According to PBE0-D3(BJ), gaseous CH2CHCHO has a dipole moment of 3.36 D, a HOMO energy of -7.61 eV, a calculated HOMO-LUMO gap of 5.67 eV, a zero-point energy of 161.5 kJ/mol and a standard entropy at 298 K of 278 J/(mol K).
At the r2SCAN + T-matrix and Boltzmann transport level, a vacancy on O's site in ZnInGaO4 in R3m (ordered model, (1 Zn + 3 In)-coordinated O site, charge +2, no free-carrier scattering, 1e20 defects/cm³) (remark: this method missed its lab check on dopants that give free carriers; the defect's scattering is probably a little low; the real, disordered material conducts heat much less well; a lower structure may have been missed; this charge state may not be the stable one) shows a lattice thermal conductivity at 300 K (perpendicular to c) of 21.7 W/(m K) and a lattice thermal conductivity at 300 K (along c) of 16.6 W/(m K).
At the G0W0 from r2SCAN + r2SCAN relaxation energies level, W_Y in cubic yttrium oxide (Wyckoff 8a site, 6-fold coordinated by O, mean neighbour distance 2.28 Å) (remark: spin-orbit coupling matters here, and is left out; less sure for a partly filled d or f shell; the host's gap may be too narrow; not converged with the cell's size; not checked against measurements) shows a transition level above valence band (+3/+2) of 2.93 eV.
According to r2SCAN ΔSCF on r2SCAN+rVV10 geometries, a C atom (bonded to 3 H and B; C-B 1.62 Å; one of 2 alike) of intact adsorbed BMe3 on amorphous Al2O3 with 7.2 OH per nm² (coverage 0.90 per nm²) (remark: its lab check passed, but had no case like this; one small patch, and a learned potential made the glass; the surface is metastable, as it has a lower form) has a core-level C 1s binding energy (from the vacuum level of the adsorbate-free surface, calibrated to one measured line) of 288.25 eV.